Formula  Space group  Functional  Magnetic moment [μ_B/atom]
TlLa2BiO7  P4122  r²SCAN  0.00